[DFT (PBEsol)] WTiHf4 (space group #38): average volume per atom = 20 Å^3/atom